a-SiO2 (4.1 OH/nm²), band of the O-H stretch of hydrogen-bonded OH bonded to Si (the 3rd highest in wavenumber of 3 such; one mode per cell) at the reacting site before the step O-H* + SiMe3Cl → O-SiMe3* + HCl, cell area 1.5 nm² by GGA-PBEsol (remark: such values missed their lab check in r2SCAN+rVV10; one small patch, and a learned potential made the glass) → harmonic wavenumber 3268 cm-1
Si(110) covered with hydrogen except at the reacting site, band of the Si-H stretch of SiH bonded to Ge and two Si (one mode per cell) at the reacting site before the step SiH2Cl* → SiH* + HCl(g) (at two bonded surface atoms (Ge-SiH2Cl and Ge-H)), cell area 1.3 nm² by GGA-PBEsol → harmonic wavenumber 2098 cm-1